DFT results

Within r2SCAN, Ta3MoGe2C2 in No. 156 is found to have a basal-plane resistivity due to electron-phonon scattering at 300 K of 33.14 μΩ cm, a c-axis resistivity due to electron-phonon scattering at 300 K of 34.57 μΩ cm, a λe-ph of 0.576 and an electronic mean free path ℓ at 300 K of 4.885 nm.
TaZrVN3 (tantalum zirconium vanadium nitride) in No. 174 was studied in r2SCAN, where its basal-plane resistivity due to electron-phonon scattering at 300 K equals 62.02 μΩ cm, its c-axis resistivity due to electron-phonon scattering at 300 K equals 46.80 μΩ cm, its λe-ph equals 0.538 and its electronic mean free path ℓ at 300 K equals 4.243 nm.
Within r2SCAN, intermetallic SrPdCu2 in No. 166 (same cell size and shape as SrAgCu2) is found to have a basal-plane resistivity due to electron-phonon scattering at 300 K of 6.600 μΩ cm, a c-axis resistivity due to electron-phonon scattering at 300 K of 30.61 μΩ cm, a λe-ph of 0.272 and an electronic mean free path ℓ at 300 K of 14.10 nm.
SrCu3 in R-3m was studied in r2SCAN, where its basal-plane resistivity due to electron-phonon scattering at 300 K equals 6.246 μΩ cm, its c-axis resistivity due to electron-phonon scattering at 300 K equals 41.15 μΩ cm, its λe-ph equals 0.216 and its electronic mean free path ℓ at 300 K equals 17.48 nm.
Within r2SCAN, intermetallic Ti5W4 in No. 164 (same cell size and shape as V5W4) is found to have a basal-plane resistivity due to electron-phonon scattering at 300 K of 73.76 μΩ cm, a c-axis resistivity due to electron-phonon scattering at 300 K of 48.93 μΩ cm, a λe-ph of 1.436 and an electronic mean free path ℓ at 300 K of 1.538 nm.
AlB2P3 in P3m1 (at 5 GPa) was studied in PBEsol (remark: doubtful), where its basal-plane resistivity due to electron-phonon scattering at 300 K equals 85.16 μΩ cm, its c-axis resistivity due to electron-phonon scattering at 300 K equals 142.2 μΩ cm, its λe-ph equals 0.343 and its electronic mean free path ℓ at 300 K equals 5.987 nm.
Within r2SCAN, LaZr2Ir2 in I4/mmm is found to have a basal-plane resistivity due to electron-phonon scattering at 300 K of 31.68 μΩ cm, a c-axis resistivity due to electron-phonon scattering at 300 K of 53.63 μΩ cm, a λe-ph of 0.410 and an electronic mean free path ℓ at 300 K of 4.919 nm.
Lu2Ga in I4/mmm was studied in r2SCAN, where its basal-plane resistivity due to electron-phonon scattering at 300 K equals 30.11 μΩ cm, its c-axis resistivity due to electron-phonon scattering at 300 K equals 87.13 μΩ cm, its λe-ph equals 0.409 and its electronic mean free path ℓ at 300 K equals 4.866 nm.
Within PBEsol, HfCdZn in P4/nmm (on the lattice of HfAgZn) is found to have a basal-plane resistivity due to electron-phonon scattering at 300 K of 37.92 μΩ cm, a c-axis resistivity due to electron-phonon scattering at 300 K of 60.81 μΩ cm, a λe-ph of 0.863 and an electronic mean free path ℓ at 300 K of 4.076 nm.
Within PBEsol, NbTi2RuN4 (niobium titanium ruthenium nitride) in No. 156 (remark: doubtful) is found to have a basal-plane resistivity due to electron-phonon scattering at 300 K of 109.7 μΩ cm, a c-axis resistivity due to electron-phonon scattering at 300 K of 225.2 μΩ cm, a λe-ph of 0.710 and an electronic mean free path ℓ at 300 K of 1.330 nm.
Within r2SCAN, Sc3S2 (scandium sulfide) in No. 166 (+1.2% strain applied along the [0001] axis) is found to have a basal-plane resistivity due to electron-phonon scattering at 300 K of 105.3 μΩ cm, a c-axis resistivity due to electron-phonon scattering at 300 K of 67.03 μΩ cm, a λe-ph of 0.440 and an electronic mean free path ℓ at 300 K of 2.827 nm.
Within r2SCAN, intermetallic TaTiRu6 in No. 123 is found to have a basal-plane resistivity due to electron-phonon scattering at 300 K of 22.96 μΩ cm, a c-axis resistivity due to electron-phonon scattering at 300 K of 25.79 μΩ cm, a λe-ph of 1.202 and an electronic mean free path ℓ at 300 K of 2.764 nm.
Within r2SCAN, intermetallic CaTi2Ga4 in No. 139 is found to have a basal-plane resistivity due to electron-phonon scattering at 300 K of 66.55 μΩ cm, a c-axis resistivity due to electron-phonon scattering at 300 K of 32.73 μΩ cm, a λe-ph of 0.524 and an electronic mean free path ℓ at 300 K of 3.279 nm.
HfTiCSb in P-6m2 was studied in r2SCAN, where its basal-plane resistivity due to electron-phonon scattering at 300 K equals 24.73 μΩ cm, its c-axis resistivity due to electron-phonon scattering at 300 K equals 47.72 μΩ cm, its λe-ph equals 0.608 and its electronic mean free path ℓ at 300 K equals 4.471 nm.
Ta2Zr2VN5 in P-6m2 was studied in r2SCAN, where its basal-plane resistivity due to electron-phonon scattering at 300 K equals 34.97 μΩ cm, its c-axis resistivity due to electron-phonon scattering at 300 K equals 177.7 μΩ cm, its λe-ph equals 0.472 and its electronic mean free path ℓ at 300 K equals 4.209 nm.
intermetallic LaIrNi in No. 187 was studied in r2SCAN (remark: doubtful), where its basal-plane resistivity due to electron-phonon scattering at 300 K equals 54.11 μΩ cm, its c-axis resistivity due to electron-phonon scattering at 300 K equals 31.36 μΩ cm, its λe-ph equals 0.164 and its electronic mean free path ℓ at 300 K equals 21.29 nm.